crystal & space group & case & method & remark & result & measured \\
\hline
2H-aluminium nitride & - & ($\mathrm{Li_{Al}}$ + $\mathrm{Li_{Al}}$) complex & HSE06 hybrid DFT & Li_Al–Li_Al(-4) may not be converged; Li_Al–Li_Al can rearrange into a lower defect; shallow levels aren't counted & lowest charge at which the defect is stable -4 e & - \\
Mg$_{0.371}$Cd$_{0.629}$Se & F$\bar{4}$3m & substitutionally disordered alloy & r²SCAN+rVV10 & - & ⟨d$_{NN}$(Cd–Se)⟩ 2.64 Å; ⟨d$_{NN}$(Mg–Se)⟩ 2.57 Å & - \\
SrAl2O(BO3)2 & R-3c & neutral Sr vacancy, Sr-rich & r2SCAN meta-GGA & - & defect formation energy (no ionic relaxation) 12.13 eV; change in total magnetic moment 2 μ_B & - \\
(112)-oriented tetragonal La$_{2}$MgPd$_{4}$Al$_{3}$ surface & P$\bar{4}$m2 & Al-terminated, with Pd beneath & r2SCAN meta-GGA & - & WF 3.6 eV & - \\
(100)-oriented A15 wolfram surface & - & terminated by half a layer of W, with 3 W beneath & r2SCAN meta-GGA & - & WF 4.6 eV & W (Im-3m): work function 4.52 eV (single crystal, (100) face, Richardson value, A = 105 A/cm2/K2, thermionic emission) \\
(010)-oriented monoclinic Ca$_{2}$CoSbO$_{6}$ surface & P2$_{1}$/c & terminated by 2 O, with Ca beneath & r²SCAN+U & - & occupied surface-state energy relative to the VBM 0.47 eV; tensile surface stress τ averaged over in-plane directions 0.2 N/m & - \\
rhombohedral tetraboron carbide & R$\bar{3}$m & $\mathrm{V_{C}}$, Wyckoff position 3a (0, 0, 0) & DD-RSH-CAM & - & (0/-1) charge transition level above the VBM 1.66 eV; (0/-1) charge transition level below the CBM 1.01 eV; (-1/-2) charge transition level above the VBM 2.53 eV; (-1/-2) charge transition level below the CBM 0.13 eV & - \\
Mg3N2 & Ia-3 & (111) surface, ending in 3 Mg over 3 Mg and 6 Mg, from the bulk band edges & r2SCAN meta-GGA & - & ionization potential (IP) 3.7 eV & - \\